Simulation summary

When a free-standing Hf$_{0.5}$Zr$_{0.5}$O$_{2}$ slab (parent phase: monoclinic P21/c, orientation: (110), cation layers: 8) (Hf and Zr in alternate planes, with 2 × (O replaced by 2 F) on each face per 38 Å² cell) is calculated with one-shot HSE06 on r2SCAN+rVV10 orbitals and geometries (remark: not checked against measurements), the surface energy (mean of both faces, relative to the crystal and free HF and H2O at 0 K) is -0.37 J/m2, the energy relative to the bulk monoclinic (P21/c) phase and free HF and H2O at 0 K is -111.3 meV per cation, the energy of the crystal that it was cut from relative to the bulk monoclinic (P21/c) phase is 0.1 meV per cation, the energy change from the bare film (per O replaced by 2 F, taking up HF and giving off H2O, negative if favorable) is -2.166 eV and the change in ionisation energy from the bare film (from the bulk band edge, mean of both faces) is 3.61 eV.
We ran r2SCAN on r2SCAN+rVV10 geometries on a free-standing HfO$_{2}$ slab (parent phase: monoclinic P21/c, orientation: ($\bar{1}$11), cation layers: 5) (bare) (remark: not checked against measurements) and found that its surface energy (mean of both faces) is 1.26 J/m2, its energy relative to the bulk monoclinic (P21/c) phase is 343.3 meV per cation and its magnitude of the difference between its faces' vacuum levels is 0.00 eV.